crystal, symmetry, system, functional, remark, result
4H-SiC, P63mc, "N on C's site next to a vacancy of C, 4H polytype, charge 0, spin 1/2, on the hexagonal site of C and the quasi-cubic site of C, about Cs symmetry, nucleus: Si with 3 C at 1.88 to 1.92 Å and 1 Si at 2.63 Å, with the most spin, mean of 2 alike", HSE06, -, integrated spin magnetization in the atom's Voronoi volume 0.227 electrons; spin-up minus spin-down s occupation in the atom's PAW sphere 0.025 electrons; PAW-sphere p spin population of the atom 0.088 electrons; atomic d spin population ρ_d (PAW sphere) 0.006 electrons
amorphous WO3 with 4.1 OH per nm² (a model of tungsten's native oxide), -, "reaction [C2H5O]* + MoO2Cl2 → Cl* + [C2H5O]MoO2Cl at a full inhibitor layer of ethanol (bound by EtOH + OH* → C2H5O* + H2O; 3.4 per nm²), 1.46 nm² cell", rev-vdW-DF2//r²SCAN+rVV10, not checked against measurements; one patch of a glass that a learned potential made, net reaction energy with reactants and products at infinite separation 1.50 eV
Ti(NH3)Br3* → Ti(HBr)(NH2)Br2* on N/Ti-terminated TiN(100), -, -, optB88-vdW//rev-vdW-DF2, this method puts whole depositions too far uphill, "surface reaction energy ΔE, each adsorbate in its own cell 1.29 eV"
aluminum, Fm-3m, pure shear stress on the (001) plane in the [110] direction, r2SCAN, not checked against measurements; in r2SCAN an instability sets in before the peak, engineering shear strain at peak shear stress 22.5 %
reaction SiCH3* → CH3* + Si* on Si-terminated tetragonal MoSi2(112), -, -, harmonic transition-state theory on r²SCAN+rVV10//rev-vdW-DF2, the same calculation in rev-vdW-DF2 missed its lab check on barriers, log10 of the reverse reaction rate per site in s⁻¹ at unit coverages and 300 °C -0.1
the antiphase boundary on (3 1 0) with displacement vector 1/2[1 -1 1] in CsCl-type IrAl, -, -, PBEsol + Landauer transport, the same calculation in r2SCAN missed its lab check on pure metals' clean boundaries, RA product 3.13 fΩ m²; mean electron reflectivity 51.2 %; conductance per area from the Landauer formula 0.1633 ×10¹⁵ S/m²
β-Si3N4(0001) with 6.0 surface NH2 and 6.0 surface NH species per square nanometre, -, "reaction N-H* + ZrCp(NMe2)3 → N-Zr(C5H5)(NMe2)2* + HNMe2 (first ligand exchange), cell cross-section 1.50 nm² parallel to the surface", HSE06-D3(BJ)//r²SCAN+rVV10, not checked against measurements; includes a rearrangement after desorption, energy cost of desorbing the gaseous product from the surface -0.46 eV
hcp cadmium, -, r2SCAN lattice parameters and atomic positions, HSE06, -, "specific Sharvin conductance, (0001) plane 0.587 ×10¹⁵ S/m²; specific Sharvin conductance, (10-10) plane 0.573 ×10¹⁵ S/m²; specific Sharvin conductance, (11-20) plane 0.617 ×10¹⁵ S/m²; specific Sharvin conductance, (10-11) plane 0.603 ×10¹⁵ S/m²"
Al-for-Ni substitution at the Σ7 (321)[-111] STGB of CsCl-type NiAl, -, antisite atoms at a planar density of 1 per 0.92 nm², RPBE, not checked against measurements, "antisite-induced change in the ideal work of separation, per antisite atom, in the Rice-Wang model (negative if cohesion is weakened), antisite atom at the lowest-energy site on either fracture surface -0.38 eV"
Al(CH3)3 adsorbed on the bare Ta(110) surface, -, "adsorbed without dissociation, 0.81/nm²", vdW-DF2, "the same calculation in r2SCAN+rVV10 missed its lab check; counts from the monomer, though the vapour can be largely dimers; at best metastable, as a reacted form is lower in r2SCAN+rVV10", "E_slab+ads − E_slab − E_ads,free -0.78 eV"
nitrogen substituting for oxygen in amorphous InGaZnO4, -, "at an O site originally bonded to Ga at 1.93 Å, Zn at 1.95 Å, Ga at 1.97 Å", DD-PBE0, "a learned potential made the glass; not checked against measurements, and a related check on crystals missed; a single hole may be bound too weakly; one site in one model; includes a lasting rearrangement of the glass", charge-state transition level (+/0) under the CBM 1.37 eV; charge-state transition level (+/0) referenced to the VBM 2.23 eV
molybdenum, Im-3m, "substitutional Ge (Mo site) at the mixed-character 1/2⟨111⟩ dislocation with 71° between line and Burgers vector, b = 1/2⟨111⟩, line direction ⟨111⟩, slip plane (110), defect spacing of 8.1 Å along the line", PBEsol, -, "d_NN(Ge) at the dislocation core 2.47 Å; Löwdin Q(Ge), core site -0.47 e; lowest-energy site to core center distance 1.3 Å; percentage excess in Voronoi volume at its preferred site in the pristine core -3.4 %"
"uncoated, contaminant-free fcc Ir(511) with an atomically flat surface", -, (1×1) slab, PBEsol + Boltzmann transport, the same calculation in r2SCAN missed its lab check, "1 − p, with p the Fuchs specularity parameter (0 for specular reflection) 0.696; resistivity increase due to surface scattering times film thickness, per surface, for thick films, averaged over the direction of current flow 5.13 μΩ cm nm; dρ/d(1/t) per surface in the thick-film limit, J ∥ [01-1] 3.79 μΩ cm nm; dρ/d(1/t) per surface in the thick-film limit, J ∥ [2-5-5] 6.46 μΩ cm nm; degree of diffuse electron scattering 1 - p without relaxation (0 when purely specular) 0.673; (ρ − ρ_bulk)·d per surface of a thick film in the fully diffuse limit 7.37 μΩ cm nm"
gas-phase reaction W(OH)5 → W(OH)4 + OH, -, -, CCSD(T)//PBE0-D3(BJ), not checked against measurements, BDE at 298 K 395.3 kJ/mol
Pt(111)/amorphous Al2O3/Pt(111) stack, -, Al atom (bonded to 3 O at 1.80 to 1.86 Å and 2 Pt at 2.45 to 2.83 Å; 2.2 Å into the amorphous Al2O3 from the electrode's outer plane) in a stack, LAK ΔSCF on r²SCAN geometries, atoms' shifts narrowly missed their lab check; one small model of the interface; the shift's zero is unsure by a few tenths of an eV; the frozen core made Al's shifts 12% off in test molecules, Al 2p peak shift toward higher binding energy from the average position in a-Al2O3 at 3 to 5.5 Å from the metal surface -0.39 eV
gaseous (3-dimethylaminopropyl)dimethylindium (InMe2(dmp)), -, "In atom (bonded to 3 C and N), isolated molecule", HSE06 ΔSCF on r²SCAN+rVV10 geometries, "its lab check passed, but lacked some of these elements", binding-energy shift ΔE_B of the In 3d5/2 peak from In with 3 C neighbours in trimethylindium vapour -1.33 eV
vanadium nitride, P-6m2, "Co diffusion by exchange with a vacancy, substitutional on the N site, paired with a N vacancy, chemical potentials limited by the elemental phases or spontaneous vacancy formation, competing compounds neglected", RPBE on r²SCAN geometries, the same calculation in r2SCAN missed its lab check; an upper bound; a lower path may be missing; diffusion in real samples may be far faster, "E_a for diffusion, equilibrium c_v, V-rich 3.24 eV; E_a for diffusion, equilibrium c_v, N-rich 5.18 eV"
SiOH adsorbed on Si-terminated t-WSi2(112), -, -, rev-vdW-DF2, -, net charge of the adsorbed species by Bader analysis 0.01 e; adsorption-induced work function shift Δφ for a surface area of 1.24 nm² per adsorbate 0.04 eV; highest harmonic vibrational frequency of the adsorbate 3633 cm⁻¹
amorphous ternary oxide containing indium and zinc in a mole ratio of 2 to 1, -, "O atom (bonded to 4 In; 3.25 Å from the defect) at interstitial H (charge -1; as a hydroxyl; nearest metals Zn at 2.3 Å, Zn at 2.5 Å, In at 2.7 Å, In at 2.9 Å and In at 2.9 Å)", LAK on r²SCAN geometries, "such values missed their lab check; a learned potential made the glass; it may ionize in a larger cell; metals trap two of the electrons, and in HSE06 such forms are almost never as stable as charge +1; includes a lasting rearrangement of the glass; the sign means little, as η is near 1", ¹⁷O quadrupole coupling constant (C_Q) 1.14 MHz
amorphous SiOCN with 11 at.% H (Si40O40N18C10H14 model), -, "one N2 molecule, site of lowest insertion energy in one supercell, nearest atom of the unperturbed glass 3.18 Å from its center, tightest contact N–H 2.84 Å", rev-vdW-DF2 on r²SCAN+rVV10 geometries, "not checked against measurements; the glass is a bond-switching model; for the intact gas, which may also react with the glass", "binding energy of the dissolved species in the host (free gas as zero, negative if bound) -0.34 eV"
"Hf(NEt2)4 adsorbed on W(110), with half a layer of O in threefold hollows (2×1)", -, "adsorbed without dissociation, 0.59/nm²", r²SCAN+rVV10, not checked against measurements, "E_slab+ads − E_slab − E_ads,free -1.87 eV"
the reaction SiFCH3* → SiCH3* + F* on Si-terminated Mo3Si(110), -, -, r²SCAN+rVV10//rev-vdW-DF2, the same calculation in rev-vdW-DF2 missed its lab check, "E_TS − E_IS, with the adsorbed reactant as initial state 0.53 eV"
gaseous BaI2, -, name: barium diiodide, binary-encounter-Bethe (BEB) theory on Hartree-Fock orbitals with an ωB97M-V threshold, "not checked against measurements; too low, as an outer core shell is left out", maximum total electron-impact ionization cross section 17.4 Å²; energy of the electron-impact ionisation cross-section maximum 44 eV
otherwise Cl-covered Si(001)-(2×1) with SB steps (rebonded), -, "reaction CH3* + H* → CH4(g) (recombinative desorption) at two neighbouring rebonded atoms at a step's foot (Si-CH3 and Si-H), cell cross-section 4.73 nm² parallel to the surface", r²SCAN+rVV10, "this method missed its lab check on barriers; a state with two lone dangling bonds may have a lower, spin-polarized form", forward activation energy 3.01 eV; backward barrier from the adsorbed products 0.97 eV
"hexafluorobutadiene adsorbed on hydroxylated monoclinic HfO2(-111), with 2.3 terminal OH, 2.3 bridging OH and 2.3 H2O per nm²", -, "adsorbed without dissociation, 0.76/nm²", ωB97M-V//r²SCAN+rVV10, "not checked against measurements; at best metastable, as a reacted form is lower in r2SCAN+rVV10", "E_slab+ads − E_slab − E_ads,free -0.73 eV"
"layered hexagonal phase of Al0.75Sc0.25N with a lutetium cation fraction of 2.08%, constrained to stay flat", -, "stress-free, Al35Sc12LuN48 SQS supercell, one configuration", HSE06 on r²SCAN+rVV10 geometries, this method missed its lab check, calculated E_gap (counting any defect levels) 3.0 eV
"slab model of the tetragonal ZrO2 (112) surface (P42/nmc, free-standing, 8 cation layers)", -, "planes indexed in a 3.6 Å × 3.6 Å × 5.2 Å cell, no surface passivation, after in-plane cell relaxation, using pre-relaxation areas", r²SCAN+rVV10, "not checked against measurements; the film left that phase as it relaxed, and what it became depends on the search", lower principal in-plane strain from the bulk's lattice (positive if tensile) -7.40 %; higher principal in-plane strain from the bulk's lattice (positive if tensile) 2.60 %; energy gained by relaxing the in-plane lattice 118.6 meV per cation
"CH3-terminated a-SiO2 (a proxy for SiOCH, with Si-CH3 and OH coverages of 2.8 and 1.4 nm⁻², respectively) holding the species formed in O-H* + MoO2Br2 → O-MoO2Br* + HBr", -, "reaction MoO2Br* + H2 → MoHOBr(OH)*, cell footprint 1.45 nm², gas pressure set to 10 Pa", transition-state theory on HSE06-D3(BJ)//r²SCAN+rVV10, "not checked against measurements; one patch of a glass that a learned potential made; the product can fall back, so it assumes a further step that takes 1 s; the slab may have a lower form; with estimated vibrations", "log10(r_net / s⁻¹) per site at 150 °C, competing reactions neglected -17.1; log10(r_net / s⁻¹) per site at 250 °C, competing reactions neglected -16.0; log10(r_net / s⁻¹) per site at 350 °C, competing reactions neglected -15.3; log10(r_net / s⁻¹) per site at 450 °C, competing reactions neglected -14.8"
SiN(C(CH3)(NCH3))(CH3)_ad → Me-amd_ad + Si_ad at the ruthenium (0001) surface, -, "Me-amd: N,N'-dimethylacetamidinate", optB88-vdW//rev-vdW-DF2, the same calculation in rev-vdW-DF2 missed its lab check, "E_TS − E_IS, with the adsorbed reactant as initial state 0.23 eV"
I* on Si-terminated TaSi2(10-12) (* = surface-bound atom), -, -, optB88-vdW//rev-vdW-DF2, the same calculation in rev-vdW-DF2 missed its lab check on binding energies; the surface itself rearranges, Gibbs adsorption energy within the harmonic approximation at 200 °C and 10 Pa -1.73 eV; Gibbs adsorption energy within the harmonic approximation at 300 °C and 10 Pa -1.52 eV; Gibbs adsorption energy within the harmonic approximation at 400 °C and 10 Pa -1.31 eV
amorphous ternary oxide containing indium and zinc in a mole ratio of 1 to 3, -, "O atom (bonded to 1 In and 3 Zn; 2.90 Å from the defect) at interstitial H (charge -1; as H on metal; nearest metals Zn at 1.6 Å, Zn at 1.9 Å, In at 2.7 Å, Zn at 2.9 Å and Zn at 2.9 Å)", HSE06 on r²SCAN geometries, such values missed their lab check; a learned potential made the glass; usually not the lowest form at this charge; includes a lasting rearrangement of the glass, ¹⁷O quadrupole coupling constant (C_Q) 2.67 MHz
reaction Co(iPr-dad)* → Co* + iPr-dad* on Al/Co-terminated CoAl(110), -, "iPr-dad: 1,4-diisopropyl-1,4-diazabutadiene", optB88-vdW//rev-vdW-DF2, this method puts whole depositions too far uphill; the program warned about an electronic state, "surface reaction energy ΔE, each adsorbate in its own cell -0.49 eV"